* Zr3Ga3Al, slab cut parallel to the (100) plane, thickness: approx. 10 Å, indexing: ordered cell, substitution: In for outermost Al: GGA-PBEsol mean distance to the closest neighbouring atom 2.655 Å, z_max − z_min of the atomic positions 9.998 Å, distance from a substituent to the closest unsubstituted atom of the slab 2.793 Å
* orthorhombic SiTe in Cmc21, free-standing 2D crystal, 3 monolayers: HSE06+D3 mean distance to the closest neighbouring atom 2.445 Å, z_max − z_min of the atomic positions 19.48 Å, average layer spacing d_avg 7.518 Å
* YSc8 in I4/mmm, (110) surface, 20.7 Å film: r²SCAN mean distance to the closest neighbouring atom 3.212 Å, film thickness measured between the outermost atomic centers 18.51 Å, smallest interatomic separation 3.136 Å
* tetragonal RhCo in I41/amd, (001) surface, 12.9 Å thick layer: GGA-PBEsol mean distance to the closest neighbouring atom 2.523 Å, film thickness measured between the outermost atomic centers 11.04 Å, smallest interatomic separation 2.469 Å
* trigonal Al2B2P3As in P3m1, (11-20) surface, 7.0 Å thick layer: HSE mean distance to the closest neighbouring atom 2.086 Å, film thickness measured between the outermost atomic centers 6.753 Å, smallest interatomic separation 1.859 Å
* V4Co5 in I4/mmm, (110) surface, 10.7 Å film: r²SCAN mean distance to the closest neighbouring atom 2.391 Å, film thickness measured between the outermost atomic centers 8.844 Å, smallest interatomic separation 2.357 Å
* orthorhombic HfWTi2O8 in Cmmm, (010) surface, 10.0 Å thick layer: r²SCAN mean distance to the closest neighbouring atom 1.928 Å, film thickness measured between the outermost atomic centers 9.244 Å, smallest interatomic separation 1.810 Å
* WCo5Pt6 in Cmmm, (010) surface, 5.7 Å film: r²SCAN mean distance to the closest neighbouring atom 2.655 Å, film thickness measured between the outermost atomic centers 3.780 Å, smallest interatomic separation 2.635 Å
* Cr2Pt6B, (111) film, about 14 Å thick (on the ordered crystal's own axes), with Mo for the outermost Cr: GGA-PBEsol mean distance to the closest neighbouring atom 2.234 Å, z_max − z_min of the atomic positions 11.80 Å, distance from a substituent to the closest unsubstituted atom of the slab 2.710 Å
* trigonal Li2UN2 in P-3m1, (11-20) surface, 5.2 Å thick layer: GGA-PBEsol mean distance to the closest neighbouring atom 1.991 Å, film thickness measured between the outermost atomic centers 5.139 Å, smallest interatomic separation 1.905 Å
* tetragonal Sc3RhCo2 in P4/mmm, (101) surface, 11.8 Å thick layer: GGA-PBEsol mean distance to the closest neighbouring atom 2.599 Å, film thickness measured between the outermost atomic centers 10.67 Å, smallest interatomic separation 2.439 Å
* Zr2PtGa2 in P4/mbm, (100) surface, 6.5 Å film: r²SCAN mean distance to the closest neighbouring atom 2.643 Å, film thickness measured between the outermost atomic centers 5.463 Å, smallest interatomic separation 2.525 Å